Calculated properties

Crystal  Symmetry  System  Method  Remark  Result
KIn4  I4/mmm  geometry optimized at the r²SCAN level  PBEsol + Boltzmann transport with a constant relaxation time  the same calculation in r2SCAN missed its lab check on Hall coefficients for a constant mean free path; the mean Hall coefficient's sign depends on the scattering that is assumed; so anisotropic that a polycrystal's value can lie far from the mean  ordinary Hall effect (OHE) coefficient in a weak a-axis magnetic field at 295 K (negative for electrons) -0.814 ×10⁻¹⁰ m³/C; initial slope dρ_H/dB of the ordinary Hall resistivity at 295 K for B ∥ c (negative if electron-like) 1.11 ×10⁻¹⁰ m³/C; ordinary RH at 295 K (low-field limit, directional average, negative if electron-like) -0.173 ×10⁻¹⁰ m³/C
Bi2PdO4  I4cm  geometry optimized at the r²SCAN level  LAK + Boltzmann transport with a constant relaxation time  the same calculation in r2SCAN missed its lab check on Hall coefficients for a constant mean free path; it has a gap, or nearly one, in some functional, so may be no metal  ordinary Hall effect (OHE) coefficient in a weak a-axis magnetic field at 295 K (negative for electrons) 12.9 ×10⁻¹⁰ m³/C; initial slope dρ_H/dB of the ordinary Hall resistivity at 295 K for B ∥ c (negative if electron-like) -75.8 ×10⁻¹⁰ m³/C; ordinary RH at 295 K (low-field limit, directional average, negative if electron-like) -16.6 ×10⁻¹⁰ m³/C
Lu3Ir3Ga8  Immm  r2SCAN-optimized geometry with lattice parameters a < b < c  r2SCAN + Boltzmann transport with a constant relaxation time  this method missed its lab check on Hall coefficients for a constant mean free path; the mean Hall coefficient's sign depends on the scattering that is assumed; so anisotropic that a polycrystal's value can lie far from the mean  ordinary Hall effect (OHE) coefficient in a weak a-axis magnetic field at 295 K (negative for electrons) -7.43 ×10⁻¹⁰ m³/C; initial slope dρ_H/dB of the ordinary Hall resistivity for B ∥ b at 295 K (negative if electron-like) -2.06 ×10⁻¹⁰ m³/C; initial slope dρ_H/dB of the ordinary Hall resistivity at 295 K for B ∥ c (negative if electron-like) -0.502 ×10⁻¹⁰ m³/C; ordinary RH at 295 K (low-field limit, directional average, negative if electron-like) -3.33 ×10⁻¹⁰ m³/C
SrAg2Ge2  I4/mmm  geometry optimized at the r²SCAN level  LAK + Boltzmann transport with a constant mean free path  the same calculation in r2SCAN missed its lab check; a component's sign depends on the scattering that is assumed  ordinary Hall effect (OHE) coefficient in a weak a-axis magnetic field at 295 K (negative for electrons) -0.344 ×10⁻¹⁰ m³/C; initial slope dρ_H/dB of the ordinary Hall resistivity at 295 K for B ∥ c (negative if electron-like) -0.571 ×10⁻¹⁰ m³/C; ordinary RH at 295 K (low-field limit, directional average, negative if electron-like) -0.420 ×10⁻¹⁰ m³/C